MgAlF6 [Fm-3m] by hybrid DFT (HSE06) → computed band gap 0.44 eV
Fe2Ge [I4/mmm] by r²SCAN with spin–orbit coupling → magnetic anisotropy constant -0.58 MJ/m³, magnetic anisotropy energy -0.069 meV per magnetic atom
Zr2CoAu [Amm2] by DFT (r2SCAN) → mean spins by Hirshfeld partitioning (Co) 1.16 μB
BaAuSb2 [Cmcm] by r²SCAN+rVV10 → field gradient Vzz (Au) 6.50 ×10²¹ V/m², field gradient's asymmetry (Au) 0.17
BaNdNpO6 [P-31c] by DFT (r2SCAN) (remark: 4f levels left out) → formation energy with spin-orbit coupling -3.158 eV/atom
PbFCl-type NdSF, point defect Gd_Nd, in the growth that favours it most by r²SCAN with HSE06 band edges → formation energy with Fermi level at valence band top (charge +1) -0.01 eV, formation energy with Fermi level at valence band top (charge 0) 0.05 eV
Rb2KInF6 [Fm-3m], holes by HSE06 with spin–orbit coupling → Seebeck coefficient at 600 K (doping 1e+18 per cm³) 844 μV/K, Seebeck coefficient at 600 K (doping 1e+19 per cm³) 646 μV/K, Seebeck coefficient at 600 K (doping 1e+20 per cm³) 447 μV/K, Seebeck coefficient at 600 K (doping 1e+21 per cm³) 247 μV/K
Mg3AuIn [C2/m], 197Au Mössbauer spectrum by DFT (r2SCAN) → quadrupole splitting (Au) 0.79 mm/s, field gradient Vzz (Au) 7.37 ×10²¹ V/m², field gradient's asymmetry (Au) 0.23
RbEuBr3 [I4/mcm] by r²SCAN+U → Curie Weiss temperature -5.2 K
Bi8Te9 [R-3m], electrons in the conduction band by r²SCAN with spin–orbit coupling (remark: The undoped crystal's own electrons and holes change the coefficient by 10 μV/K or more up to 10²⁰ per cm³ at 300 K, up to 10²⁰ at 600 K and up to 10²⁰ at 900 K, and the second set's often at heavier doping and lower temperature too. Those values, of which some even have their sign reversed, hang on the overlap, and on giving electrons and holes the same relaxation time. r2SCAN can close a real gap. HSE06 gives these bands no gap) → highest power factor over relaxation time (300 K) 4.7 ×10¹⁰ W/(m K² s)
Nb2IrGa3 [P63/mmc], 193Ir Mössbauer spectrum by DFT (r2SCAN) → quadrupole splitting (Ir) 0.39 mm/s, field gradient Vzz (Ir) 2.51 ×10²¹ V/m², field gradient's asymmetry (Ir) 0.00
Bi(HSeO3)(SeO3) [Cc], point defect Pb_Bi, in the growth that favours it most by r²SCAN+rVV10 with HSE06 band edges → formation energy with Fermi level at valence band top (charge +1) 0.15 eV
BiScO3 [R3c], point defect Fe_Sc, in the growth that favours it most by r²SCAN with HSE06 band edges (remark: further charges may be stable) → formation energy with Fermi level in mid gap 0.16 eV
HfAu2Zn3 [P6/mmm] by DFT (r2SCAN) → quadrupole coupling size (Au) 128 MHz, highest NQR line (Au) 63.8 MHz
Ca2TeF2 [I4/mmm] by DFT (r2SCAN) → hole Frohlich coupling 3.42, hole polaron binding 131 meV
BeAs2 [P21/c] by HSE06 with spin–orbit coupling → undoped conductivity over relaxation time (600 K) 1.8e-05 ×10¹⁸ per Ω m s